Computed values

Within r2SCAN+SOC, the (1 0 0) facet of TiRhPtAu in I-4m2 (9.9 Å film) is found to have a mean density of states in a window of roughly ±0.2 eV centred on EF of 0.660 states/eV per atom. Within HSE06, the (10-11) facet of In2Sn7 in P-31m (8.5 Å film) is found to have a mean density of states in a window of roughly ±0.2 eV centred on EF of 0.451 states/eV per atom. The (1 0 1) facet of Mg4SnSb in P4/mmm (15.7 Å film) was studied in PBEsol, where its mean density of states in a window of roughly ±0.2 eV centred on EF equals 0.435 states/eV per atom. The (1 1 0) facet of Ru4Ni in Immm (8.6 Å film) was studied in HSE06, where its mean density of states in a window of roughly ±0.2 eV centred on EF equals 0.932 states/eV per atom. Within PBEsol, the (0001) surface of Ca2Pd6Si in R-3m (20.2 Å film) is found to have a mean density of states in a window of roughly ±0.2 eV centred on EF of 0.306 states/eV per atom. Within r2SCAN, the (100) surface of TaB2 in I41/amd (4.8 Å film) is found to have a mean density of states in a window of roughly ±0.2 eV centred on EF of 0.365 states/eV per atom. The (100) surface of Ti4VIr3 in I4/mmm (6.5 Å film) was studied in HSE06, where its mean density of states in a window of roughly ±0.2 eV centred on EF equals 0.317 states/eV per atom, its spin polarization around the Fermi energy equals 30.13 % and its largest atomic spin magnetic moment equals 2.707 Bohr magnetons. A (11-20) film of RuCu (about 8 Å thick, with Ir for the outermost Ru) was studied in r2SCAN, where its mean density of states in a window of roughly ±0.2 eV centred on EF equals 1.139 states/eV per atom. Within r2SCAN, the (10-10) facet of Sc3Pt2Sn3 in P-62m (12.8 Å film) is found to have a mean density of states in a window of roughly ±0.2 eV centred on EF of 0.479 states/eV per atom. Within HSE12, the (10-10) facet of Sc3Ga4Ge2 in P-62m (11.9 Å film) is found to have a mean density of states in a window of roughly ±0.2 eV centred on EF of 0.361 states/eV per atom. Within HSE06, SrLa4 in I4/mmm is found to have a mean density of states in a window of roughly ±0.2 eV centred on EF of 1.101 states/eV per atom. TaNb2VN4 in P-6m2 was studied in PBEsol, where its mean density of states in a window of roughly ±0.2 eV centred on EF equals 0.150 states/eV per atom, its Hill-averaged shear modulus GH equals 236.0 GPa, its VRH Young's modulus equals 576.0 GPa, its elastic modulus C11 equals 617.9 GPa, its elastic modulus C12 equals 213.2 GPa and its elastic modulus C13 equals 151.0 GPa. Within PBEsol, AuAg2Sn4 in C2/m is found to have a mean density of states in a window of roughly ±0.2 eV centred on EF of 0.371 states/eV per atom. The (0001) facet of bismuth in P6_3/mmc (10.4 Å film) was studied in PBEsol (remark: doubtful), where its mean density of states in a window of roughly ±0.2 eV centred on EF equals 0.405 states/eV per atom. Within PBEsol, the (10-11) facet of MgCu2Zn4 in R-3m (10.8 Å film) (remark: doubtful: the cells may differ in a second way, such as a distortion that only some of them made, so their differences needn't come from the stated change) is found to have a mean density of states in a window of roughly ±0.2 eV centred on EF of 0.301 states/eV per atom. Within HSE06, the (11-20) surface of TaRuGe in P-6m2 (6.4 Å film) is found to have a mean density of states in a window of roughly ±0.2 eV centred on EF of 0.528 states/eV per atom.